Calculated properties

Task: estimate the harmonic transition-state theory on rev-vdW-DF2 result for the reaction Hf(CH3O)(MeCp)2(CH3)(NH2)* → Hf(CH3O)(MeCp)2(CH3)(NH)* + H* on Hf/N-terminated HfN(100) (remark: this method missed its lab check on barriers; DFT didn't follow the whole path).
Answer: log10 k_fwd (s⁻¹) at 200 °C 3.5, log10 k_fwd (s⁻¹) at 300 °C 5.2, log10 k_fwd (s⁻¹) at 400 °C 6.4 and log10 of the reverse rate constant in s⁻¹ at 300 °C, per site at unit coverages 3.6

Task: estimate the LAK ΔSCF on r2SCAN geometries result for the metal atom (of those within 4 Å) whose 1s level changes most at interstitial H (charge +1) in amorphous In-Ga-Zn-O (In:Ga:Zn = 1:2:1) (remark: not checked against measurements; a learned potential made the glass; some sites include a lasting rearrangement of the glass).
Answer: Ga 2p binding energy shift scatter (1σ, 9 sites where the selected atom is Ga) 0.33 eV, In 3d binding energy shift scatter (1σ, 10 sites where the selected atom is In) 0.35 eV and Zn 2p binding energy shift scatter (1σ, 13 sites where the selected atom is Zn) 0.34 eV

Q: What does r²SCAN give for an O atom (neighbours Ga at 1.84 Å (which has 3 O), Zn at 1.94 Å (4 O), Ga at 2.17 Å (5 O), In at 2.28 Å (5 O); 2.93 Å from the defect) at interstitial H (charge -1; as H on metal; nearest metals Ga at 1.6 Å, Zn at 1.8 Å, Ga at 3.1 Å, In at 3.2 Å and Ga at 3.3 Å) in amorphous In-Ga-Zn-O (In:Ga:Zn = 1:3:2) (remark: such values missed their lab check; a learned potential made the glass; usually not the lowest form at this charge)?
A: The oxygen-17 quadrupolar coupling C_Q is -2.01 MHz and the asymmetry parameter of the nuclear quadrupole interaction is 0.87.

Q: What does r²SCAN give for MgAl2O4 (space group Fd-3m) (spinel structure, in tension along [111], other stresses relaxed)?
A: The true stress at 15% elongation is 44.3 GPa, the true stress at 17.5% elongation is 46.2 GPa, the true stress at 20% elongation is 45.7 GPa, the true stress at 22.5% elongation is 45.5 GPa and the true stress at 25% elongation is 44.6 GPa.

Q: What does HSE06+D3(BJ)//r2SCAN+rVV10 give for one Cu adatom on monolayer WSe2 stretched biaxially by 3% (remark: the same calculation in r2SCAN+rVV10 missed its lab check on metal adatoms)?
A: The adatom adsorption energy, E_ads = E(slab+atom) − E(slab) − E(atom) is -1.183 eV.

Task: estimate the r2SCAN+rVV10 result for the reaction Hf(Me2amd)* + H(Me2amd)(g) → Hf(Me2amd)2* + H* (on O) (Me2amd = N,N'-dimethylacetamidinate) at a top Hf atom (originally bonded to 6 O) on pristine monoclinic HfO2(-111) (1.31 nm² cell) (remark: not checked against measurements; a state may be metastable).
Answer: reaction energy for uptake of the ligand -0.97 eV

Task: estimate the r2SCAN+rVV10 result for a shorted capacitor of polar (Pca21) Hf0.5Zr0.5O2 (001) between RuAl(110) electrodes (8 cation planes thick, ordered alloy, CsCl-type RuAl strained to fit the film, abrupt single-domain model, polarization counted from cubic fluorite, with 1/2 O added for each outermost cation at its top interface, polarized toward the top interface, planes counted from the interface that the polarization points away from) (remark: not checked against measurements).
Answer: g(E_F) for cation layer 7 0.0035 per eV per cation and g(E_F) for cation layer 8 0.063 per eV per cation

Task: estimate the HSE result for the (Ge_Ga + O_i) complex in β-Ga2O3 (charge 0, spin 1/2, on the Ga site with 4 O at a mean 1.84 Å, about C1 symmetry, nucleus: O with 1 Ge at 1.88 Å, 1 Ga at 1.99 Å and 1 O at 2.00 Å, part of the defect and with the most spin) (remark: this charge is never the stable one).
Answer: isotropic hyperfine interaction with the oxygen-17 nucleus -112 MHz, axial component of the ¹⁷O hyperfine tensor, (A∥ − A_iso)/2 -99.0 MHz, ¹⁷O NQCC -9.80 MHz, nuclear quadrupole coupling asymmetry η 0.43, ∫(ρ↑ − ρ↓) dV over the atom's Voronoi cell 0.610 electrons and site-projected net spin of s character (PAW sphere) 0.017 electrons

Task: estimate the HSE result for the (F_O + F_O) complex in α-BeO (in its lowest form at each charge) (remark: not checked against measurements).
Answer: ΔE_f (q = 0) at a hydrostatic volume change ΔV/V_0 = -1.5% 183 meV, ΔE_f (q = 0) at a hydrostatic volume change ΔV/V_0 = +1.5% -185 meV, formation enthalpy change of the defect in charge state 0 with -2% equibiaxial strain in the (001) plane 616 meV, formation enthalpy change of the defect in charge state 0 with +2% equibiaxial strain in the (001) plane -609 meV, formation enthalpy change of the defect in charge state 0 with uniaxial loading along [100] to -1% strain, preferred orientation 90 meV and formation enthalpy change of the defect in charge state 0 with uniaxial loading along [100] to +1% strain, preferred orientation -165 meV

Q: What does a mean-field microkinetic model on optB88-vdW//rev-vdW-DF2 (worse than guessing on published processes) give for Sc(N(CH3)2)3/Al(CH3)3 thermal ALD of Al3Sc on Al/Sc-terminated Al3Sc(111) (doses: 10 Pa for 2 s then 100 Pa for 10 s, with 5 s purges) (remark: this model missed its lab check; growth from the precursor alone may be false; the model has no sink for the precursor's carbon, so any that stays limits growth; saturation is unsure, as dense layers rebuild the surface; no growth of Al3Sc, with solid C favoured; that may be false, as this functional puts deposition too far uphill)?
A: The net growth per cycle of aluminum at a deposition temperature of 300 °C is 0.00 atoms/nm² and the net growth per cycle of scandium at a deposition temperature of 300 °C is 0.00 atoms/nm².

Q: What does harmonic transition-state theory on RPBE//rev-vdW-DF2 give for the bond-breaking step (CH3)3CNH2* → CH3C(CH2)(CH3)NH2* + H* on iodine-precovered molybdenum (110), 5.3 I nm⁻² (1.12 nm² cell) (remark: any barrier to entering the layer is left out; may be too fast, as any rise to the separated fragments isn't counted)?
A: The log10 of the unblocked reaction probability per gas-surface encounter at 300 °C (no blocking by the layer) is -22.5.

Q: What does ωB97M-V/SMD//B3LYP-D4 give for TS2 for Si–O bond cleavage in SiF3-OSi(OH)3 (SiO2 cluster model) by aqueous OH⁻ (6 further explicit waters, etchant at 1 mol/L, associative path; at this point: 2 H transfers)?
A: The Wiberg index of the scissile Si–O bond to the leaving group is 0.70, the net atomic charge of the silicon centre from intrinsic atomic orbitals is 2.02 e and the IAO partial charge of the leaving oxygen atom is -1.03 e.

Q: What does r²SCAN give for Si impurity in IrO2 (space group P42/mnm) (rich limits set by the pure elements or spontaneous vacancies, ignoring other compounds) (remark: not checked against measurements)?
A: The equilibrium interstitial diffusion activation energy Q in the Ir-rich limit, measured from its lowest-energy site is 6.01 eV and the equilibrium interstitial diffusion activation energy Q in the O-rich limit, measured from its lowest-energy site is 8.87 eV.

Q: What does LAK ΔSCF on r2SCAN geometries give for an In atom (neighbours O at 2.06, 2.10, 2.12, 2.14 and 2.32 Å; nearest metal In at 3.16 Å; 2.47 Å from the defect) at an O vacancy (charge +2; the missing O was bonded to 3 In; nearest metals In at 2.3 Å, In at 2.5 Å, In at 2.8 Å, In at 3.2 Å and In at 3.2 Å) in amorphous In-Zn mixed oxide with a molar In-to-Zn ratio of 5:1 (remark: not checked against measurements; a learned potential made the glass; without the cell's charged background, about 0.2 eV higher per unit of positive charge)?
A: The In 3d XPS binding energy shift vs. the mean over In atoms in the defect-free film is 0.59 eV.

Q: What does r2SCAN ΔSCF on r2SCAN+rVV10 geometries give for a C atom (in CH3O3S; bonded to 3 H and S) of reacted MeSO3H (split into CH3O3S (on Cu) and H (on O)) on bare Cu2O (111) substrate (coverage 0.81 per nm²) (remark: not checked against measurements; another termination may be more stable; the surface is metastable, as it has a lower form; includes a rearrangement of the slab; other products may be lower)?
A: The initial-state part of the C 1s shift (relative to C bonded to 3 H and S in gaseous MeSO3H) is 0.09 eV.

Q: What does PBEsol on rescaled r2SCAN geometries give for a free-standing 1.69 nm diameter [100] nanowire of RhSi (space group P213) (82 atoms per repeat, as Rh41Si41, 300 K, current along the wire) (remark: not checked against measurements; partly reconstructed from the ideal cut)?
A: The ballistic quantum conductance at ΔE_F = -0.2 eV is 3.89 G₀, the ballistic quantum conductance at ΔE_F = -0.1 eV is 3.07 G₀, the ballistic quantum conductance at ΔE_F = +0.1 eV is 2.98 G₀ and the ballistic quantum conductance at ΔE_F = +0.2 eV is 3.15 G₀.